First-principles data

| compound | symmetry | theory | theoretical smallest valence-to-conduction band gap at the same k-point [eV] |
|---|---|---|---|
| TiSi2O6 | C2 | PBEsol | 4.317 |
| NaLuS2 | R-3m, No. 166 | PBE | 3.353 |